Calculated properties

trigonal ordered Cd0.875Zn0.125S0.75Se0.25 [P3m1]
functional: r2SCAN
hole conductivity effective mass (directional harmonic mean): 0.464 m_0

orthorhombic YSeCl [Pmmn]
functional: HSE06+D3
average volume per atom: 29.2 Å^3/atom

Ti2NbTe4 [C2/m]
functional: HSE06
remark: doubtful: the run may have ended in a false, metastable or unconverged electronic or spin state
largest local spin magnetic moment μ_spin: 1.006 Bohr magnetons

monoclinic Ru2CuAl6 [C2/c], ε_[010] = -1%, uniaxial
functional: r2SCAN+D3(BJ)
average DOS within approximately ±0.4 eV of the Fermi level: 0.442 states/eV per atom
ΔE vs. the undeformed cell: 0.421 meV per atom
σ (uniaxial, tension positive): -0.655 GPa